r²SCAN gives the (10-11) surface of Ti5TaOs4 in R-3m a surface energy of 2.97 J/m2.
r²SCAN predicts that the (301̄) Hf4 Nb1 Sc1 Si4 surface in Pm has a surface energy of 2.31 J/m2.
r²SCAN predicts that the (101) Al1 Cu2 In1 S4 surface in I4̄ has a surface energy of 0.54 J/m2.
r²SCAN predicts that the (211) Ca1 Rh1 surface in Pm3̄m (remark: perhaps lowered by a distortion) has a surface energy of 1.02 J/m2.
r²SCAN gives the (001) surface of Ti2CrRh in P4/mmm a surface energy of 2.37 J/m2.
r²SCAN predicts that the (111) surface of Ca2CrNbO6 in P21/c has a surface energy of 1.49 J/m2.
r²SCAN gives the (010) Ca1 S4 Sr3 surface in Cmmm a surface energy of 0.46 J/m2.
r²SCAN+U predicts that the (010) Ni1 O3 Si1 surface in C2/c has a surface energy of 1.22 J/m2.
r²SCAN predicts that the (101̄) Fe1 Rh1 S4 surface in P2₁/c has a surface energy of 0.68 J/m2.
r²SCAN gives the (101̄0) MAX-phase Ti₂GeC surface a surface energy of 1.83 J/m2.
r²SCAN gives the (111) Mn1 Sb1 Zn1 surface in P2₁/m a surface energy of 0.79 J/m2.
r²SCAN+rVV10 gives the (10-17) surface of Pb4SnTe5 in R-3m a surface energy of 0.38 J/m2.